r2SCAN+rVV10, from the optical spectrum gives orthorhombic Ni1 Sn2 Y3 [Pnma, orthorhombic] a plasma frequency of the conduction electrons of 1.48 eV. r2SCAN+rVV10, from the optical spectrum predicts that Na3Cd4 [Immm] has a plasma frequency of the conduction electrons of 6.35 eV. r2SCAN, from the optical spectrum predicts that MgPt7 [Fm-3m] has a plasma frequency of the conduction electrons of 7.00 eV. r2SCAN, from the optical spectrum predicts that 2H-NbS₂ has a plasma frequency of the conduction electrons of 2.88 eV. r2SCAN, from the optical spectrum predicts that tetragonal B3 Ni5 [I4/mcm, tetragonal] has a plasma frequency of the conduction electrons of 3.61 eV. r2SCAN, from the optical spectrum predicts that Y12Co6Cu [Im-3] has a plasma frequency of the conduction electrons of 1.47 eV. r2SCAN, from the optical spectrum gives tetragonal Al5 Ir1 [I4/mcm, tetragonal] (wavelength: 633, thickness: 10) a plasma frequency of the conduction electrons of 2.60 eV. r2SCAN, from the optical spectrum gives monoclinic In3 Sr2 Zn1 [Cm, monoclinic] a plasma frequency of the conduction electrons of 3.29 eV. r2SCAN+rVV10, from the optical spectrum predicts that tetragonal In2 Sr3 [I4/mmm, tetragonal] has a plasma frequency of the conduction electrons of 4.13 eV. r2SCAN, from the optical spectrum predicts that monoclinic Fe3 Si2 Zr1 [C2/m, monoclinic] has a plasma frequency of the conduction electrons of 1.72 eV. r2SCAN+rVV10, from the optical spectrum predicts that Cu8As [I4/mmm] has a plasma frequency of the conduction electrons of 6.33 eV. r2SCAN, from the optical spectrum gives cubic Ca1 Cu4 In1 [F-43m, cubic] a plasma frequency of the conduction electrons of 5.07 eV. r2SCAN, from the optical spectrum gives Ba3Ti3O8 [C2/m] a plasma frequency of the conduction electrons of 1.83 eV. r2SCAN, from the optical spectrum predicts that orthorhombic Co1 Ge1 Hf1 [Pnma, orthorhombic] has a plasma frequency of the conduction electrons of 1.82 eV. r2SCAN+rVV10, from the optical spectrum gives tetragonal In2 Mg1 Ti1 [P4/mmm, tetragonal] a plasma frequency of the conduction electrons of 2.99 eV. r2SCAN, from the optical spectrum predicts that monoclinic C3 Ge1 Nb6 [P2₁/m, monoclinic] has a plasma frequency of the conduction electrons of 2.57 eV. r2SCAN, from the optical spectrum predicts that orthorhombic Cd9 La11 Ru4 [Cmmm, orthorhombic] has a plasma frequency of the conduction electrons of 2.24 eV. r2SCAN, from the optical spectrum predicts that GaHf3N2 [P63/mmc] has a plasma frequency of the conduction electrons of 3.18 eV. r2SCAN, from the optical spectrum gives Ti3SiN2 [P63/mmc] a plasma frequency of the conduction electrons of 3.23 eV. r2SCAN, from the optical spectrum predicts that orthorhombic La1 Ni2 Si1 [Cmcm, orthorhombic] has a plasma frequency of the conduction electrons of 3.96 eV. r2SCAN+rVV10, from the optical spectrum gives orthorhombic Bi2 Mg3 O1 [Cmcm, orthorhombic] a plasma frequency of the conduction electrons of 5.62 eV. r2SCAN, from the optical spectrum predicts that TiV2Mn [Immm] has a plasma frequency of the conduction electrons of 4.82 eV. r2SCAN, from the optical spectrum predicts that cubic Fe1 W1 [Pm-3m, cubic] has a plasma frequency of the conduction electrons of 4.54 eV. r2SCAN, from the optical spectrum gives Fe5SiB2 [I4/mcm] a plasma frequency of the conduction electrons of 4.01 eV.